- SiCl3N(CH3)2* → N(CH3)2* + SiCl3* on Si-terminated Mo5Si3(110): rev-vdW-DF2 (remark: not checked against measurements) reaction energy for separately adsorbed reactants and products -1.32 eV
- formation of MoH(O)(SiH3O)Cl2 from MoO2Cl2 and SiH4 via gas-phase addition: PW6B95-D3(BJ)//ωB97X-D3(BJ) (remark: not checked against measurements) enthalpy of the singlet transition state relative to the separated reactants at 298 K 78.1 kJ mol⁻¹
- gas-phase reaction Al(iPr-amd)(CH3)2 → Al(CH3)3 + CH3CH(CH3)NCNCH(CH3)CH3, iPr-amd: N,N'-diisopropylacetamidinate: r2SCAN-D4//PBE0-D3(BJ) (remark: not checked against measurements) reaction enthalpy ΔrH at T = 298 K 261.7 kJ mol⁻¹
- wurtzite GaN with 16.7% Y on the cation sublattice, (0001) film at 0% biaxial strain, one quasi-random Ga40Y8N48 cell: PBEsol (remark: not checked against measurements) k_t² 5.5 %
- gas-phase reaction Hf(MeCp)2(CH3)2 + Si(OH)(NH2)3 → Hf(OSi(NH2)3)(MeCp)(CH3)2 + MeCpH, second reactant: a molecular model of a silanol on nitride; surface modeled: silicon nitride; MeCpH: 1-methylcyclopentadiene: ωB97M-V//ωB97X-D3(BJ) (remark: not checked against measurements; part of the path wasn't followed, so the barrier may be higher) enthalpy of the singlet transition state relative to the separated reactants at 298 K 58.7 kJ mol⁻¹
- a-InGaZnO4 cooled at a rate of 3 × 10¹² K/s, Ga atom (bonded to 4 O; 2.03 Å from the defect) at an O vacancy holding one H (charge +1; as H on metal; the missing O was bonded to 1 In and 2 Ga; nearest metals Ga at 1.5 Å, Ga at 2.0 Å, In at 2.5 Å, In at 3.2 Å and Ga at 3.6 Å): r2SCAN (remark: such values missed their lab check; a learned potential made the glass; includes a lasting rearrangement of the glass) ⁷¹Ga QCC (C_Q) 17.9 MHz, electric field gradient asymmetry parameter 0.62
- Zr-alloyed SrTiO3 perovskite with 1 Zr on the Ti sublattice per 4 formula units, (110) film at -2% biaxial strain, space group P1, pseudocubic axes a ≤ b: PBEsol on r2SCAN+rVV10 geometries (remark: not checked against measurements; for one orientation of the dopants) mean Born dynamical charge of strontium in the a direction 2.52 e, average Sr Born charge Z* parallel to b 2.56 e, mean Born effective charge Z*cc of Sr 2.52 e, mean Born dynamical charge of zirconium in the a direction 6.56 e, average Zr Born charge Z* parallel to b 6.48 e, mean Born effective charge Z*cc of Zr 6.66 e
- gaseous CuCp(NMe3), name: (cyclopentadienyl)(trimethylamine)copper: ωB97M-V//ωB97X-D3(BJ) (remark: not checked against measurements; the double hybrid and the other functionals disagree) vertical IE 6.74 eV
- HF2⁻-mediated Si–O cleavage of SiF3-OGe(OH)3, a cluster model of oxidized SiGe, in aqueous solution, 3 further explicit waters, etchant at 1 mol/L, associative path: B3LYP-D4/C-PCM (remark: this method missed its lab check) Gibbs free energy increase at 25 °C between the two points that define the ωB97M-V barrier 26.7 kJ mol⁻¹
- reaction AlCpI* → Al(Cp)* + I* on Al/Ir-terminated IrAl(110): optB88-vdW//rev-vdW-DF2 (remark: the same calculation in rev-vdW-DF2 missed its lab check; the saddle has no imaginary mode on a rigid slab; close to its periodic image, so may depend on the cell's size) forward barrier Ea,fwd, referenced to the adsorbed reactant 0.69 eV
- Ga13 Nb5 in #65, r2SCAN structure, axes c < a < b: HSE06 + Boltzmann transport with a constant relaxation time (remark: the same calculation in r2SCAN missed its lab check on Hall coefficients for a constant mean free path; so anisotropic that a polycrystal's value can lie far from the mean) ordinary RH at 295 K (H ∥ a, low-field limit, negative if electron-like) 3.63 ×10⁻¹⁰ m³/C, ordinary Hall coefficient R0 at 295 K in a weak field parallel to b (negative for electron-like carriers) 8.11 ×10⁻¹⁰ m³/C, weak-field ordinary Hall constant at 295 K for a c-axis field (positive if hole-like) 4.37 ×10⁻¹⁰ m³/C, directional mean of the ordinary Hall coefficient for ωcτ ≪ 1 at 295 K (RH < 0 for electrons) 5.37 ×10⁻¹⁰ m³/C
- gaseous diiodosilane (SiH2I2), Si atom (bonded to 2 H and 2 I), isolated molecule: r2SCAN+rVV10 Si–H bond length 1.48 angstrom, Si–I bond length 2.44 angstrom
- Cl atom transfer from adsorbed MoOCl2 to the Si-terminated Mo3Si(110) surface, leaving MoOCl*: optB88-vdW//rev-vdW-DF2 (remark: this method puts whole depositions too far uphill) reaction energy for separately adsorbed reactants and products -0.02 eV
- gallium nitride, Fe on the Ga site, charge 0, spin 5/2, about C3v symmetry, nucleus: Ga with 4 N at 1.94 to 1.95 Å, 3.19 Å from the atom with the most spin, mean of 6 alike: PBEsol on HSE06 geometries Voronoi spin population of the atom 0.014 electrons
- a-Ga2O3, O atom (of a hydroxyl; neighbours Ga at 1.86 Å (which has 4 O), Ga at 1.96 Å (5 O); H at 0.994 Å; 0.99 Å from the defect) at interstitial H (charge +1; as a hydroxyl; nearest metals Ga at 2.4 Å, Ga at 2.5 Å, Ga at 2.6 Å, Ga at 2.7 Å and Ga at 3.2 Å): LAK ΔSCF on r2SCAN geometries (remark: a learned potential made the glass; without the cell's charged background, about 0.2 eV higher per unit of positive charge) O 1s chemical shift in binding energy, referenced to the average of all O sites in the defect-free film 1.56 eV
- gas-phase dissociation BCl2(OMe) → BCl(OMe) + Cl: r2SCAN-D4//ωB97X-D3(BJ) (remark: not checked against measurements) D_0 5.02 eV
- defect complex of an oxygen vacancy and an added sulfur atom near the a-Al2O3/a-InGaZnO4 heterointerface, 0.6 Å into the amorphous Al2O3 from interface 1: r2SCAN (remark: one site in one model; a lower structure may be missing; includes a wider rearrangement of the stack; its depth differs with its charge; not checked against measurements) Eb(S) at EF = EV of a-InGaZnO4 (vs. free S atom, Eb > 0 means bound) 2.81 eV, E_bind of S (isolated-atom reference, positive = stable against loss of the atom), EF at mid-gap of amorphous InGaZnO4 1.30 eV
- C5Me5H adsorbed on hydroxylated α-Al2O3(0001), with 15.3 bridging OH per nm², coverage 0.73 per nm², intact: r2SCAN+rVV10 substrate deformation energy E_def,sub 0.02 eV, adsorbate contribution to the deformation energy 0.01 eV, E_int between the deformed adsorbate and surface -1.03 eV, nonlocal dispersion contribution to the adsorption energy -0.58 eV
- isolated slab with 8 metal-atom layers built from bulk P42/nmc ZrO2 in the (112) orientation, indexed on a 3.6 × 3.6 × 5.2 Å cell, with 1 × (O added as a peroxide) on each face per 37 Å² cell: r2SCAN+rVV10 (remark: not checked against measurements) magnitude of the in-plane relative cation–anion displacement in the middle of the slab 0.048 angstrom, magnitude of the out-of-plane cation–anion polar displacement at the film center 0.000 angstrom
- H at an O vacancy site in amorphous In Ga oxide with In and Ga in the atomic ratio 3:1, charge -1, with H bonded to Ga at 1.64 Å, In at 2.25 Å, and 2.69 Å from the nearest O: r2SCAN (remark: a learned potential made the glass; this method's wavenumbers just missed their lab check) wavenumber of the stiffest harmonic H mode 1584 cm-1, Bader charge on H -0.49 e
- AlCl3 on AlN(0001) with the top Al atoms 75% NH2- and 25% NH3-covered, coverage 1.00 per nm², intact: rev-vdW-DF2//r2SCAN+rVV10 (remark: not checked against measurements; the slab has an unscreened polarization field) ΔE_ads relative to ½ Al2Cl6(g) -1.58 eV
- Ba-alloyed SrTiO3 perovskite with 4 Ba on the Sr sublattice per 8 formula units, one quasi-random cell, (001) film clamped to the lattice of SrRuO3, space group P42mc: r2SCAN+rVV10 (remark: not checked against measurements; for one orientation of the dopants) strain energy relative to the unstrained cell 5.2 meV per formula unit, mean in-plane stress σ∥ (tension positive) -1.8 GPa, applied biaxial strain (positive for tension) -1.03 %
- gaseous Ru(C2Me2)(CO)4, name: (2-butyne)tetracarbonylruthenium: ωB97X-D3(BJ) length of the shortest bond between central Ru and ligand C 1.939 angstrom, longest centre–ligand distance r_max(Ru–C) 2.177 angstrom, smallest C–Ru–C bond angle 93 deg, maximum C–Ru–C valence angle 170 deg, smallest C-Ru-C2Me2 angle 85 degrees, largest C-Ru-C2Me2 angle 127 degrees
- gaseous RuH(Me-amd)(CO)2, Me-amd: N,N'-dimethylacetamidinate: ωB97X-V molecular dipole moment 4.01 D
- hydroxylated α-cristobalite SiO2(101) (single silanols, 4.9 OH/nm²), C atom (in C2H8NSi; bonded to 3 H and C) of the adsorbed product of the step O-SiH2(NEt2)* → O-SiH2(NHEt)* + CH2=CH2 (earlier: SiH2(NEt2)2 binds at O-H and loses NEt2 as HNEt2), coverage 0.61 per nm²: r2SCAN+rVV10 (remark: the product may have lower forms) C–H bond length 1.09 angstrom, internuclear distance of the carbon-carbon bond 1.52 angstrom, vertical distance above the highest heavy atom of the adsorbate-free surface 1.9 angstrom
- (110)-cut slab of B1-MgO (Fm-3m) with 7 cationic layers and vacuum on both sides, bare: HSE06 on r2SCAN+rVV10 geometries (remark: not checked against measurements) E_surf (mean of both faces) 2.41 J m⁻², energy relative to the bulk rock salt (Fm-3m) phase 532.3 meV per cation, magnitude of the vacuum potential step across the slab 0.00 eV
- amorphous InGaZnO_x (In/Ga/Zn molar ratio 3/2/1), O atom (bonded to 3 In and 1 Ga; 3.90 Å from the defect) at an O vacancy holding two H (charge +2; as one H on metal and a hydroxyl; the missing O was bonded to 2 In, 1 Ga and 1 Zn; nearest metals Ga at 1.9 Å, Zn at 2.4 Å, In at 2.7 Å, In at 3.0 Å and In at 3.7 Å): HSE06 on r2SCAN geometries (remark: such values missed their lab check; a learned potential made the glass) ¹⁷O C_Q 3.45 MHz
- gaseous V(NH2), name: amidovanadium: binary-encounter-Bethe (BEB) theory on Hartree-Fock orbitals with an ωB97M-V threshold (remark: not checked against measurements; Hartree-Fock's electronic state may differ from DFT's) peak total electron-impact ionisation cross-section 7.05 Å², electron kinetic energy at the ionisation cross-section peak (E_peak) 66 eV
- amorphous In-Zn oxide (In:Zn = 1:5), Zn atom (with a share of the trapped electrons; neighbours O at 1.91, 2.02 and 2.07 Å; nearest metal Zn at 2.58 Å; 1.79 Å from the defect) at an O vacancy (charge 0; the missing O was bonded to 1 In and 3 Zn; nearest metals Zn at 1.7 Å, Zn at 1.8 Å, Zn at 2.1 Å, In at 2.2 Å and Zn at 2.9 Å): r2SCAN (remark: not checked against measurements; a learned potential made the glass; it may ionize in a larger cell; with the core hole its sign may differ) Zn 1s BE shift (initial state only) vs. mean Zn BE of the defect-free film 0.48 eV, change in the atom's initial-state Zn 1s binding energy on introducing the defect 0.63 eV
- diamond cubic Si in Fd-3m, Ga on Si's site next to In on Si's site, in its lowest form at each charge: DD-r2SCAN (0/-) defect level above the top of the valence band 0.58 eV, dε(0/-1)/dP, referenced to the VBM -6 meV/GPa, pressure coefficient of EC − ε(0/-1) -11 meV/GPa
- ordered Hf0.5Zr0.5O2 in #7, pair made of Ti on the Hf site and H at an interstitial site, an ordered alloy, in its lowest form at each charge: HSE06 (remark: not checked against measurements) (+/0) defect level above the top of the valence band 3.36 eV, dε(+1/0)/dP, referenced to the VBM 19 meV/GPa, pressure coefficient of EC − ε(+1/0) -8 meV/GPa
- Mo(CH3C(CH2)(CH3)N) adsorbed on Si-terminated tetragonal MoSi2(112): rev-vdW-DF2 shortest Mo–Si bond length between adsorbate and surface 2.48 angstrom, shortest adsorbate-surface Mo-Mo bond length 3.15 angstrom, shortest C–Si bond length between adsorbate and surface 1.93 angstrom, longest carbon-carbon bond length in the adsorbate 1.57 angstrom, d(Mo–N) in the adsorbate 1.78 angstrom, d(C–N) in the adsorbate 1.44 angstrom